Calculated properties

Q: What does MPB, on r²SCAN+rVV10 with the gap of HSE06 give for B6NaSi (space group Cmcm)?
A: The lower wavelength bound of a waveguide's anomalous-dispersion regime is 569 nm.

Q: What does MPB, on r²SCAN with the gap of HSE06 give for Al6SiTe3O20 (space group Cmmm)?
A: The lower wavelength bound of a waveguide's anomalous-dispersion regime is 547 nm.

Task: estimate the MPB, on r²SCAN with the gap of HSE06 result for AgGaP2S6 (space group P-31c).
Answer: lower wavelength bound of a waveguide's anomalous-dispersion regime 721 nm

Q: What does MPB, on r²SCAN with the gap of HSE06 give for CdGeS2 (space group R-3m) (remark: the shortest wavelength that was tried)?
A: The lower wavelength bound of a waveguide's anomalous-dispersion regime is 1421 nm.